Computed values

formula  case  functional  remark  Ta 4f7/2 binding energy (referenced to the Fermi level, calibrated to one measured line) [eV]
adsorbate-free cubic-phase TaN(100) with structural distortion  surface Ta atom (bonded to 5 N, and to F and Mo of the adsorbate; 0.2 Å below the adsorbate-free surface's top heavy atom) beside reacted MoF6 (split into F5Mo (on N and Ta) and F (on Ta)), adsorption density 0.65 nm⁻²  PBEsol ΔSCF on r²SCAN+rVV10 geometries  its lab check passed, but had no case like this; the thin slab distorts; the surface is metastable, as it has a lower form; the slab is probably too thin, so it may be 0.4 eV off; its calibration, in a metal, may not carry over; other products may be lower  24.12